Calculated properties

When CuLaSrTe3(010) surface (P2_1/m) (6.6 Å thin film) is calculated with PBEsol, the ionization potential is 4.24 eV.
We ran PBEsol on Ba2Zn2SiSn(11-20) surface (P-6m2) (9.0 Å thin film) and found that its ionization potential is 3.19 eV.